DFT results

reaction Rh(CH2CHCHCH2)(Cp)* + O* → Rh(Cp)* + CH2CHCHCH2O* on Rh(111) | RPBE//rev-vdW-DF2 (remark: this method puts whole depositions too far uphill) | energy of reaction with all species adsorbed separately -0.29 eV
methylated amorphous SiO2 (a model of SiOCH), with 2.8 Si-CH3 and 1.4 OH per nm², reaction O-H* + AlHMe2 → O-AlMe2* + H2 (AlHMe2 = hydridodimethylaluminium), 1.45 nm² cell | ωB97M-V//r2SCAN+rVV10 (remark: not checked against measurements; one patch of a glass that a learned potential made; the slab may have a lower form) | reaction energy from the separated reactants to the adsorbed products -1.97 eV | overall energy change of reaction from isolated reactants to isolated products -1.87 eV | desorption energy of the gaseous by-product 0.10 eV
Mo(110) with 8.0 F per nm² on its terrace, etch step *MoOF2 + *F → MoOF3(g) (the Mo is an adatom, and takes F from the terrace), 1.12 nm² cell | RPBE//r2SCAN+rVV10 (remark: not checked against measurements; the open-shell product is less sure) | reaction energy to the separated products 1.85 eV
the reaction Al(iPr-amd)I* → AlI* + iPr-amd* on Al/Co-terminated CoAl(110), iPr-amd: N,N'-diisopropylacetamidinate | rev-vdW-DF2 (remark: this method puts whole depositions too far uphill; a bond is so stretched that an adsorbate may be little more than its pieces) | energy of reaction with all species adsorbed separately 1.03 eV
elementary step BH2N(C(CH3)(NCH(CH3)2))(CH(CH3)2)* → BHN(C(CH3)(NCH(CH3)2))(CH(CH3)2)* + H* over Cu(111) | optB88-vdW//rev-vdW-DF2 (remark: not checked against measurements) | energy of reaction with all species adsorbed separately 0.37 eV
Ru(0001) (clean surface), reaction [C4H9S]* + CoCp(CO)2 → [C4H9S]Co(C5H5)(CO)* + CO (CoCp(CO)2 = dicarbonyl(cyclopentadienyl)cobalt) at a full inhibitor layer of butanethiol (bound by BuSH → C4H9S* + ½ H2; 5.7 per nm²), less one molecule per cell,, supercell area of 1.57 nm² | rev-vdW-DF2//r2SCAN+rVV10 (remark: not checked against measurements; a spectator ligand has slipped on or left its metal) | reaction energy from the separated reactants to the adsorbed products -0.31 eV
otherwise clean Si(001)-2×1 with one P atom substituted at the nearest equivalent top-layer site that is not bonded to the site, reaction SiH2Cl* → SiH2* + Cl* (decomposition of an adsorbed fragment; the group's Cl moves to a surface Si atom that is three or more bonds from its site, and its Si atom bonds to a surface Si atom that is two bonds from its site) at the two atoms of one dimer (Si-SiH2Cl and Si-Cl), surface supercell of 2.36 nm² | RPBE//r2SCAN+rVV10 (remark: not checked against measurements; a state with two lone dangling bonds may have a lower, spin-polarized form; its electronic state is in doubt) | energy of reaction -0.28 eV
dissociation of adsorbed CH3N into CH2N* and H* on Si-terminated CoSi2(111) | r2SCAN+rVV10//rev-vdW-DF2 (remark: not checked against measurements) | energy of reaction with all species adsorbed separately -0.29 eV
dissociation of CCCCC* into CCCC* and C* on Si-terminated RhSi(011) (MnP structure, lattice parameters b < a < c) | r2SCAN+rVV10//rev-vdW-DF2 (remark: not checked against measurements) | energy of reaction with all species adsorbed separately 0.91 eV
Mo(PF3)4* dissociation to Mo(PF3)3* and PF3* on the silicon-terminated hexagonal MoSi2(10-11) surface | optB88-vdW//rev-vdW-DF2 (remark: this method puts whole depositions too far uphill) | energy of reaction with all species adsorbed separately -1.43 eV
otherwise H-covered Si(001)-2×1, strained by +1.5% in its plane, reaction Cl* + H* → HCl(g) (recombinative desorption) with one atom from each of two neighbouring top atoms that aren't dimerised (SiH-Cl and SiH-H), 2.44 nm² cell | r2SCAN+rVV10 (remark: not checked against measurements) | reaction energy to the separated products 0.98 eV | reaction energy ΔE before by-product desorption, products adsorbed 0.83 eV | desorption energy of the gaseous product 0.15 eV
decomposition of chemisorbed or physisorbed CH3NCH2 to surface-bound CH2NCH2 and H on Hf/N-terminated HfN(100) | r2SCAN+rVV10//rev-vdW-DF2 (remark: not checked against measurements; the program warned about an electronic state) | energy of reaction with all species adsorbed separately 0.32 eV
amorphous Si3N4 surface with 4.3 NH2 nm⁻² and 4.3 NH nm⁻², reaction PH3 → PH2* + H* (with the H going to the surface's N, opening one of the surface's Si-N bonds), supercell area of 1.16 nm² | optB88-vdW//r2SCAN+rVV10 (remark: not checked against measurements; its edge-sharing tetrahedra may be unusually reactive; one patch of a glass that a learned potential made; the slab has a lower form) | ΔE, separated reactants → adsorbed products, annealed surface -0.07 eV
Ir(111) with 1.0 O/nm² on the terrace, etch step *IrO + *O → IrO2(g) (the Ir is an adatom, and takes O from the terrace), cell area 1.02 nm² | RPBE//r2SCAN+rVV10 (remark: not checked against measurements) | E_rxn to the adsorbed product state 0.50 eV
adsorbate-free Ge(001)-(2×1), reaction 2 Sb (top layer) → Sb2(g) + a dimer vacancy (desorption of a group V dimer) at the two atoms of one dimer (bare Sb and bare Sb), surface supercell of 2.56 nm² | rev-vdW-DF2//r2SCAN+rVV10 (remark: not checked against measurements) | reaction energy to the separated products 4.27 eV
reaction Ti(C6H6)* → Ti(cyclo[CCHCHCHCHCH])* + H* on Si-terminated C49-TiSi2(021) (axes a < c < b) | optB88-vdW//rev-vdW-DF2 (remark: this method puts whole depositions too far uphill) | energy of reaction with all species adsorbed separately 0.42 eV
amorphous Al2O3 surface with an OH density of 7.2 nm⁻², reaction O-H* + Hf(OiPr)4 → O-Hf(OiPr)3* + iPrOH (Hf(OiPr)4 = tetraisopropoxohafnium), supercell area of 2.22 nm² | r2SCAN+rVV10 (remark: not checked against measurements; one patch of a glass that a learned potential made; the slab has a lower form) | reaction energy from the separated reactants to the adsorbed products -2.92 eV | overall energy change of reaction from isolated reactants to isolated products -2.13 eV | desorption energy of the gaseous by-product 0.79 eV
amorphous HfO2 surface with an OH density of 6.7 nm⁻², reaction O-H* + HfCl4 → O-HfCl3* + HCl at a full inhibitor layer of pyrrole (bound by pyrrole + OH* → C4H4N* + H2O; 3.3 per nm²), supercell area of 1.19 nm² | ωB97M-V//r2SCAN+rVV10 (remark: not checked against measurements; one patch of a glass that a learned potential made) | overall energy change of reaction from isolated reactants to isolated products -0.50 eV
hydroxylated rutile SnO2(110), with 4.7 terminal OH and 4.7 bridging OH per nm², reaction O-H* + O-GaMe2* → (O)2GaMe* + CH4 (later ligand exchange; following O-H* + GaMe3 → O-GaMe2* + CH4; the grafted Ga is bonded to one O and one OH of the surface), 1.29 nm² cell | ωB97M-V//r2SCAN+rVV10 (remark: not checked against measurements; sensitive to the slab's thickness) | reaction energy to separated products at the most favourable site found 0.38 eV
H-terminated GaN(0001), reaction Al(CH3)3(g) + H* → Al(CH3)2* + CH4(g) (exchange with a surface group; the molecule's C atom bonds to the surface group's H atom, and the rest of the molecule stays on the surface) at a surface Ga atom, 0.75 ML H coverage, 1.05 nm² surface cell | ωB97M-V//r2SCAN+rVV10 (remark: not checked against measurements; other bonds change too) | reaction energy after desorption of the gaseous product, relative to the separated reactants -1.53 eV | product-complex energy relative to the separated reactants (products adsorbed, not yet desorbed) -1.66 eV | desorption energy of the gaseous product 0.14 eV
*Al(CH3)2 + *TaBr5 → *Al(CH3)2Br + *TaBr4 on Al-terminated Al3Ta(110) | r2SCAN+rVV10//rev-vdW-DF2 (remark: this method puts whole depositions too far uphill) | energy of reaction with all species adsorbed separately -1.48 eV
dissociation of adsorbed CH3C(CH3)NCHC into CH3C(CH2)NCHC* and H* on Si-terminated NiSi2(111) | optB88-vdW//rev-vdW-DF2 (remark: not checked against measurements) | energy of reaction with all species adsorbed separately -0.02 eV
the reaction CH3C(CH2)(CH3)N* → CH3C(CH2)CH3* + N* on W(110) | rev-vdW-DF2 (remark: not checked against measurements) | energy of reaction with all species adsorbed separately -0.45 eV
hydroxylated m-ZrO2(-111), bridging OH coverage 4.5 nm⁻², reaction O-H* + Ru(tmm)(CO)3 → O-Ru(CO)3(tmm·H)* (Ru(tmm)(CO)3 = tricarbonyl(trimethylenemethane)ruthenium) at a full inhibitor layer of 3-hexyne (bound by hexyne + H* → C6H11*; 3.0 per nm²), supercell area of 1.33 nm² | r2SCAN+rVV10 (remark: not checked against measurements) | reaction energy from the separated reactants to the adsorbed products 2.37 eV
amorphous TiO2 with 4.1 OH per nm², reaction Ru(tmm)(CO)3 → Ru(tmm)(CO)2* + CO (Ru(tmm)(CO)3 = tricarbonyl(trimethylenemethane)ruthenium) at a full inhibitor layer of trimethoxy(propyl)silane (bound by Si(nPr)(OMe)3 + H* → SiC5H13O2* + CH4O; 2.0 per nm²), less one molecule per cell,, 1.46 nm² cell | r2SCAN+rVV10 (remark: not checked against measurements; one patch of a glass that a learned potential made) | reaction energy from the separated reactants to the adsorbed products 0.81 eV | overall energy change of reaction from isolated reactants to isolated products 1.09 eV
reaction SiN(CH3)2* → N(CH3)2* + Si* on Si-terminated ZrSi2(021) (axes c < a < b) | RPBE//rev-vdW-DF2 (remark: not checked against measurements) | energy of reaction with all species adsorbed separately 0.05 eV
amorphous Si-O-C network in which 9% of the atoms are C and none are H (model stoichiometry Si42C10O64), reaction Si-O + HF → Si-F + H-O of one molecule with one Si-O bond, avg. over 3 typical bond sites | r2SCAN on r2SCAN+rVV10 geometries (remark: the same calculation in r2SCAN+rVV10 missed its lab check on reaction energies; the glass is a bond-switching model; at some sites the attacked bond doesn't fully break) | E(product) − E(empty glass) − E(free molecule) 0.41 eV
decomposition of chemisorbed or physisorbed CH3N(CH2)CH2CH2N(CH3)CH3 to surface-bound CH3N(CH2)CH2CHN(CH3)CH3 and H on Co/Si-terminated CoSi(100) | rev-vdW-DF2 (remark: not checked against measurements) | energy of reaction with all species adsorbed separately 0.13 eV
hydroxylated wurtzite ZnO(0001), with 5.6 bridging OH per nm², etch step *Zn + *OH + HF(g) → *Zn-F + H2O(g) (HF turning OH into H2O), cell area 1.08 nm² | rev-vdW-DF2//r2SCAN+rVV10 (remark: not checked against measurements; the polar slab has an unscreened field; the product is barely a minimum) | final-state energy before desorption, relative to the separated reactants -1.10 eV | product desorption energy 0.73 eV
reaction H2* + Cl* → HCl* + H* on Al/Ni-terminated NiAl(110) precovered with 8.5 Cl per nm², A = 0.94 nm² | r2SCAN+rVV10//rev-vdW-DF2 (remark: not checked against measurements) | energy of reaction with all species adsorbed separately 0.28 eV
dissociation of adsorbed HCHO into HCO* and H* on Al-terminated RuAl(100) | RPBE//rev-vdW-DF2 (remark: not checked against measurements) | energy of reaction with all species adsorbed separately 0.73 eV
reaction RuH(PF3)3* → Ru(PF3)3* + H* on Ru/Si-terminated CsCl-type RuSi(110) | r2SCAN+rVV10//rev-vdW-DF2 (remark: this method puts whole depositions too far uphill) | energy of reaction with all species adsorbed separately 0.11 eV